Computed values

As2U (space group No. 129) by SCAN -> spin moment of U 1.66 μB [measured: ordered moment = 1.6 μB (for U, 4.2 K)]
tetragonal SiU3 by BEEF-vdW -> spin moment of U 0.00 μB
USi3 (space group Pm-3m) by r²SCAN -> spin moment of U 1.07 μB
UB4 (space group P4/mbm) by LAK -> spin moment of U 1.98 μB